Calculations on CaZn2 [Imma, No. 74] with DFT-LDA yield an electronic DOS in a window of about ±0.2 eV centered on the Fermi energy of 0.527 states/eV per atom. With PBE+U, we obtain for ZnCdCu2F8 [I422] a calculated electronic band gap of 2.88 eV. Calculations on CeHfO4 [C2/c, No. 15] with SevenNet-0 (machine-learned potential) yield a heat of formation of -3.51 eV/atom. Calculations on Pb2ZrHfO6 [P4/mmm, No. 123] with DFT (PBE) (remark: doubtful) yield a hole effective mass mh* harmonically averaged over directions of 1.661 m₀. With DFT (PBE), we obtain for LaScO3 (lanthanum scandium oxide) [P2_1/m, No. 11] (at the lattice parameters of LaYO3) a mean nearest-neighbour distance of 2.178 Å and an average distance from the Sc site to its 7 nearest neighbors of 2.382 Å. With DFT (PBE), we obtain for In2Al2As3P [Amm2, No. 38] a mean atomic volume of 25.6 Å^3/atom. With PET-OMAD-S (machine-learned potential), we obtain for Pb2SnNb3O9 [P-3m1] a mean atomic volume of 13.2 Å^3/atom. With DFT (PBEsol), we obtain for Mo2Co [Fm-3m, No. 225] (pressure: 6 GPa) an electronic DOS in a window of about ±0.2 eV centered on the Fermi energy of 1.200 states/eV per atom and a mean magnitude of the group velocity on the Fermi surface of 3.542 10⁵ m/s. Calculations on YGe2NbO8 [I-4, No. 82] with SevenNet-l3i5 (machine-learned potential) (remark: without LO-TO splitting) yield a highest optical phonon frequency at Γ of 743 1/cm. With DFT (PBEsol), we obtain for calcite (calcium carbonate) (under biaxial strain of +0.8% in the (0001) plane) a hole effective mass mh* harmonically averaged over directions of 2.496 m₀, an E(ε) − E(0) of 0.575 meV atom⁻¹ and a mean in-plane stress σ∥ (positive = tensile) of 1.095 GPa. Calculations on tetragonal indium(II) telluride [I4/mcm, No. 140] (sheared by +3% between the [100] and [001] axes) with DFT (PBE) yield a mean nearest-neighbour distance of 3.042 Å, a shortest In–X distance (X in the first shell) of 2.858 Å and a d_max from In to its first coordination shell of 3.700 Å. With MACE-MPA-0 (machine-learned potential), we obtain for YLuTa2O8 [C2, No. 5] (under biaxial strain of -2.4% in the (001) plane) a mean atomic volume of 12.0 Å^3/atom. With optB88-vdW, we obtain for ZrSnTe4 [P2/m, No. 10] a mean atomic volume of 33.8 Å^3/atom. With PET-MAD-S 1.6 (machine-learned potential), we obtain for NbMoTe3 [P2_1/m, No. 11] a heat of formation of -0.33 eV/atom. With DFT-LDA, we obtain for ZrTiN2Cl2 [Pmm2, No. 25] a mean atomic volume of 17.2 Å^3/atom. Calculations on Sr2Ca2As2O [Cmm2] (-1% biaxial strain in the (100) plane) with PET-OMAD-S (machine-learned potential) yield a mean atomic volume of 24.1 Å^3/atom. Calculations on TiSSe [P3m1, No. 156] with PBE+D3(BJ) (remark: without LO-TO splitting) yield a highest optical phonon frequency at Γ of 358 1/cm. Calculations on TaMoN2 [Imm2] with MACE-MPA-0 (machine-learned potential) (remark: without LO-TO splitting) yield a highest optical phonon frequency at Γ of 530 1/cm. Calculations on Ru4Ir [P-3m1, No. 164] (uniaxially strained by -1% along [0001]) with DFT-LDA yield an electronic DOS in a window of about ±0.2 eV centered on the Fermi energy of 0.819 states/eV per atom. Calculations on AgAu4Al [P-6m2, No. 187] (at the lattice parameters of AgAu4In) with DFT (PBEsol) yield a calculated electronic band gap of 0.00 eV. Calculations on Cu3F2Br4 [I4/mmm] with DFT (PBEsol) (remark: doubtful: it includes the strain energy of another functional's geometry) yield a heat of formation of -0.72 eV/atom. With PBE+D3(BJ), we obtain for InGa2AlAs4 [P-4m2, No. 115] (uniaxially strained by -3.6% along [100]) a calculated electronic band gap of 0.18 eV. With DFT (PBEsol), we obtain for Ga2AlPAs2 [I-4m2, No. 119] (uniaxially strained by +1.5% along [100], zero transverse strain) a calculated direct gap Eg,dir of 1.111 eV. With DFT (PBEsol), we obtain for CaMn2S3 [P-3m1, No. 164] a mean atomic volume of 18.2 Å^3/atom.